DFT results

Crystal, Space group, System, Theory, Remark, Result
Ba2Ag3Hg2, "Cmcm, orthorhombic", -, r2SCAN, -, bulk modulus K 38 GPa
Er5Pt2Tl4(110) slab, "Pbam, orthorhombic", -, r2SCAN, -, surface formation energy 1.14 J/m^2
ScPt2In2, "P-3m1, trigonal", -, r²SCAN+rVV10, -, calculated electronic band gap 0.00 eV
ZnInAsSe, Pmn21, "temperature: 300, mass of: In, mass: 65.4", "Boltzmann equation in the hybrid HSE06, with In's mass set to 65.4", -, "orientationally averaged κph at T = 300 K from the BTE with HSE06 force constants and an artificial mass for one element 11.27 W m-1 K-1; largest eigenvalue of the κl tensor at 300 K (Peierls–Boltzmann equation, HSE06, mass of one species rescaled) 11.90 W m-1 K-1; smallest eigenvalue of κ_lat (HSE06, phonon BTE, T = 300 K, one element's mass altered) 10.71 W m-1 K-1; κph along the most conductive direction divided by κph along the least conductive at 300 K (Peierls–Boltzmann equation, HSE06, one element's mass artificially changed) 1.11; average κL without isotope scattering at 300 K (HSE06 BTE, one element's mass modified) 11.51 W m-1 K-1; average phonon linewidth-to-frequency ratio at 300 K from the HSE06 Boltzmann transport equation with the mass of one element altered 1.02 %"
GeSb4Se7, "P-3m1, trigonal", -, HSE06 with spin-orbit coupling, -, "signed inversion gap at the HSE06 level (positive if normal, negative if inverted) 0.01 eV; HSE06 band gap including spin–orbit coupling 0.00 eV; HSE06 topological band gap 0.00 eV"
MnV2O5, "Cmcm, orthorhombic", -, "r²SCAN+U with the gap of HSE06, with independent particles", -, extinction coefficient k of the film at 193 nm 0.52; refractive index n of the film at 193 nm 2.32
InGaS3, "P61, hexagonal", -, r²SCAN+rVV10 with independent particles and HSE06's gap, -, Abbe no. 15.1; spread of the absorption onset energy E_onset between polarisations 0.08 eV; ion-clamped dielectric constant within the independent-particle approximation (IPA) 5.64; photovoltaic efficiency limit for an absorber thickness of 500 nm 2.1 %; linear absorption coefficient at a wavelength of 589 nm 0.00 per μm
arsenopyrite-type RuSbTe, -, -, r²SCAN+rVV10, -, average volume per atom 22.2 Å³/atom
AsS2, "C2, monoclinic", temperature: 300, Boltzmann equation in the hybrid HSE06+D3, relaxed again to a b axis 6% shorter than its try's, "average lattice thermal conductivity at 300 K (HSE06) 1.83 W m-1 K-1; κL along the lowest-κ direction at 300 K (HSE06, BTE) 0.49 W m-1 K-1; κph anisotropy ratio (max/min, 300 K, HSE06-BTE) 6.20; mode-averaged relative phonon linewidth ⟨Γ/ω⟩ (HSE06 + BTE, 300 K) 2.35 %; coherence fraction κC/κL at 300 K (HSE06, BTE) 7.67 %"
Ca5Si7, "Cmcm, orthorhombic", -, r2SCAN, -, width of the spectral range with hyperbolic behavior 0.00 eV; chroma C* 14; L* 59; a* 8; b* -11; lowest principal plasma energy 1.76 eV
TmCoGe2, Cmcm, "(110) surface, no spin", r2SCAN, -, work function Φ 3.64 eV
Hg3ZrS2Cl6, "P21/c, monoclinic", -, r²SCAN+rVV10, -, ΔEf -1.26 eV/atom
Co2GaAl, "P4/mmm, tetragonal", -, r²SCAN+DMFT at 600 K with a fixed double counting, -, relative resistivity variation (assumed scattering rate 1/τ → 0.1/τ) 84 %
Sm2InGe2, "P4/mbm, tetragonal", -, r²SCAN+rVV10, 4f moments left out, net magnetization 0.00 μ_B/atom
LiNdTi2O6, Pmc21, -, r2SCAN, 4f moments left out, net magnetization 0.00 μ_B/atom
Co2Sn3Te3, "R-3, rhombohedral", start: r²SCAN, GW (G0W0 from r²SCAN), -, calculated electronic band gap 1.01 eV
Cs2ScInF6, Fm-3m, -, r²SCAN+rVV10, -, mass density 4.54 g/cm³; signed distance to the hull of all other phases (positive above) 54 meV atom⁻¹; cohesive energy 4.69 eV/atom
Li2ThCl6, "P-31m, trigonal", -, HSE06, -, "HSE06 maximum zone-center phonon frequency without the non-analytical term correction 296 cm⁻¹; integrated molar absorption coefficient of the strongest IR line at the HSE06 level 1601 km/mol per formula unit; summed intensity of all IR-active modes per unit volume with the HSE06 hybrid functional 13.05 km/mol per Å³; fraction of the total IR intensity in the strongest line (HSE06) 55 %; ν (strongest IR line, HSE06) 165 cm⁻¹"
enargite-type copper selenophosphate, -, -, r2SCAN, -, "r2SCAN electron-phonon coupling constant λ at a doping of 0.05 holes per atom 0.143; logarithmic average frequency of the Eliashberg function α²F(ω) from r2SCAN with 0.05 doped holes per atom 14.0 meV; r2SCAN superconducting transition temperature from anisotropic theory with 0.05 holes per atom 0.0 K; SC transition temperature (r2SCAN, hole-doped, 0.05 h⁺/atom) 0.0 K"
Zn2SiTe4, "I-42m, tetragonal", -, r2SCAN, -, phonon thermal conductivity along the c axis at 300 K from r2SCAN Boltzmann transport calculations 6.92 W m-1 K-1
Ca2ZnAsN, "Fmmm, orthorhombic", -, HSE06, -, average volume per atom 18.4 Å³/atom
ilmenite-type MgGeO3, R-3, -, r²SCAN+rVV10, -, signed distance to the hull of all other phases (positive above) 0 meV atom⁻¹
Nb3SiC, Cmcm, -, r2SCAN, -, ΔEf -0.71 eV/atom
Sr6Y2Al4O15, C2, -, the Bethe-Salpeter equation for an X-ray absorption spectrum (on r²SCAN's bands), at one of O's 8 sites, O K-edge XANES first-peak cross section (BSE) 1.94 Mb
CdZnGe2P4, P21212, -, HSE06, -, ΔEf -0.22 eV/atom
Rb2AgScBr6, Fm-3m, -, HSE06, -, HSE06 maximum zone-center phonon frequency without the non-analytical term correction 232 cm⁻¹
LiY3Te4, I4/mmm, -, PBEsol, -, shear modulus 31 GPa; elastic modulus (E) 79 GPa
Sr2Zn2Al, "Immm, orthorhombic", -, r2SCAN, -, calculated electronic band gap 0.00 eV
AgCuAl2S4, "I-4, tetragonal", -, HSE06, -, ΔEf -0.94 eV/atom
Li2MnSnO4, "Pc, monoclinic", -, r2SCAN, -, average volume per atom 12.2 Å³/atom
chalcopyrite copper gallium selenide, -, temperature: 300, r2SCAN, -, phonon thermal conductivity along the c axis at 300 K from r2SCAN Boltzmann transport calculations 8.70 W m-1 K-1
SrMg2Au, "Cmcm, orthorhombic", -, r2SCAN, -, average volume per atom 26.2 Å³/atom